{"compound": "NbVWSi6", "space_group": "#42", "method": "optB88-vdW", "remark": "doubtful: it includes the strain energy of another functional's geometry", "formation energy from the elements [eV/atom]": -0.2}
{"compound": "YMoPb", "space_group": "#129", "method": "r2SCAN+rVV10", "mean atomic volume [Å^3/atom]": 23}
{"compound": "CoPSe", "space_group": "#198", "method": "r2SCAN", "highest zone-center phonon frequency of the computed cell [cm^-1]": 405.6}
{"compound": "Lu2PdPtP2", "space_group": "Cm", "method": "HSE06", "calculated band gap E_g [eV]": 0.0}
{"compound": "CaLaGa4", "space_group": "#44", "method": "r2SCAN", "lowest zone-center optical phonon frequency (negative if imaginary) [cm^-1]": 52.39}
{"compound": "LaScO3", "space_group": "#187", "method": "SOGGA", "C13 [GPa]": 52.91, "C33 [GPa]": 344.8, "C44 [GPa]": 25.14, "Poisson's ratio (Voigt–Reuss–Hill average)": 0.354, "polycrystalline longitudinal sound velocity [km s⁻¹]": 6.300, "v_t (polycrystal) [km s⁻¹]": 2.993}
{"compound": "MgHfNiZn", "space_group": "#216", "system": "same cell size and shape as MgHfPtZn", "method": "r2SCAN", "remark": "without LO-TO splitting", "highest-frequency Γ mode without LO–TO splitting [cm^-1]": 255}
{"compound": "ZrNi5As", "space_group": "#123", "method": "OFR2", "DOS near E_F (about ±0.2 eV) [states/eV per atom]": 0.477}
{"compound": "LiCd2GaS4", "space_group": "#121", "system": "-1.5% biaxial strain parallel to (001)", "method": "PBEsol", "mean atomic volume [Å^3/atom]": 22}
{"compound": "Sr2Pb", "space_group": "Fm-3m", "method": "r2SCAN", "remark": "doubtful", "effective mass of electrons [mₑ]": 0.51}
{"compound": "Au2HPS4", "space_group": "P1", "method": "PBEsol", "ε_s": 8}
{"compound": "Cd2Zn4SeS5", "space_group": "#1", "method": "HSE06", "mean bond length at the S site for 4-fold coordination [angstrom]": 2.424}
{"compound": "YFBr2", "space_group": "#194", "method": "PET-MAD-S 1.6+D3(BJ) (machine-learned potential)", "formation energy from the elements [eV/atom]": -3.1}
{"compound": "NaAg2Cl3", "space_group": "#139", "method": "PET-OMat-S (machine-learned potential)", "mean atomic volume [Å^3/atom]": 22}
{"compound": "L12 MnNi3", "system": "[110] axis strained uniaxially by +1%", "method": "TPSS", "DOS near E_F (about ±0.2 eV) [states/eV per atom]": 0.833, "mean carrier speed at the Fermi energy [10⁵ m/s]": 3.043, "degree of spin polarisation around E_F [%]": 2.81, "highest spin moment of any atom [Bohr magnetons]": 3.344, "experimental value": "unstrained MnNi3 (Cu3Au type, ordered, Pm-3m): ordered moment = 3.18 μB (for Mn, 298 K, neutron diffraction)"}
{"compound": "Co2CuAl", "space_group": "I4/mmm", "method": "PBEsol", "mean atomic volume [Å^3/atom]": 11}
{"compound": "LuScIn2", "space_group": "#123", "method": "r2SCAN", "length of lattice vector a [angstrom]": 3.301, "unit cell dimension c [angstrom]": 4.300, "mass density [g cm⁻³]": 7.965, "⟨d_NN⟩ [angstrom]": 3.174, "mean bond length at the Sc site for 12-fold coordination [angstrom]": 3.216, "mean bond length at the Lu site for 12-fold coordination [angstrom]": 3.216}
{"compound": "ZrHf2Se4Te2", "space_group": "#156", "method": "r2SCAN+D3(BJ)", "mass density [g cm⁻³]": 6.942, "⟨d_NN⟩ [angstrom]": 2.721, "length of lattice vector a [angstrom]": 3.824, "unit cell dimension c [angstrom]": 19.25, "mean bond length between the Hf site and its 6 nearest neighbours [angstrom]": 2.726}
{"compound": "AgCoP", "space_group": "#216", "method": "HSE12s", "DOS near E_F (about ±0.2 eV) [states/eV per atom]": 0.385, "degree of spin polarisation around E_F [%]": -9.25, "highest spin moment of any atom [Bohr magnetons]": 2.107}
{"compound": "AlB4N5", "space_group": "#160", "system": "+0.5% biaxial strain parallel to (0001)", "method": "PBEsol", "elastic strain energy [meV per atom]": 0.758, "mean in-plane stress (negative in compression) [GPa]": 3.974}
{"compound": "Mg3CdO4", "space_group": "Pmm2", "method": "r2SCAN", "mean atomic volume [Å^3/atom]": 12}
{"compound": "Zr4CN", "space_group": "#65", "system": "+2% biaxial strain in (010), no Poisson relaxation", "method": "optB86b-vdW", "DOS near E_F (about ±0.2 eV) [states/eV per atom]": 0.635, "elastic strain energy [meV per atom]": 15.84, "mean in-plane stress (negative in compression) [GPa]": 7.640}
{"compound": "GaB4As3PSb", "space_group": "#1", "method": "LDA", "calculated band gap E_g [eV]": 0.9}
{"compound": "Ta2WRu", "space_group": "#225", "method": "AM05", "mean atomic volume [Å^3/atom]": 16}
{"compound": "In2Al2P3Bi", "space_group": "Amm2", "method": "r2SCAN", "lowest zone-center optical phonon frequency (negative if imaginary) [cm^-1]": 40.90, "average lattice thermal conductivity at 300 K [W/(m·K)]": 12.44, "average lattice thermal conductivity of the isotopically pure crystal at 300 K [W/(m·K)]": 12.45}
{"compound": "Mg4Sn3GeN8", "space_group": "P1", "method": "PBEsol", "lowest zone-center optical phonon frequency (negative if imaginary) [cm^-1]": 114.9, "one-third of the trace of the high-frequency dielectric tensor": 5.871, "directionally averaged long-wavelength refractive index": 2.423}
{"compound": "ZnHgO2", "space_group": "#15", "method": "AM05", "calculated band gap E_g [eV]": 0.8}
{"compound": "GaGeSi6", "space_group": "R3", "method": "HSE06", "remark": "doubtful: it includes the strain energy of another functional's geometry", "formation energy from the elements [eV/atom]": 0.2}
{"compound": "Nb3FeRh2", "space_group": "#123", "method": "PBEsol", "remark": "without LO-TO splitting", "highest-frequency Γ mode without LO–TO splitting [cm^-1]": 223}
{"compound": "GeSi3", "space_group": "#166", "method": "HSE06", "calculated E_g (direct) [eV]": 1.796}
{"compound": "Ba2Mn2FeCoP4", "space_group": "#21", "method": "PBEsol+SOC", "DOS near E_F (about ±0.4 eV) [states/eV per atom]": 0.811}
{"compound": "Be2SSe", "space_group": "#115", "method": "PBEsol0", "calculated E_g (direct) [eV]": 4.221}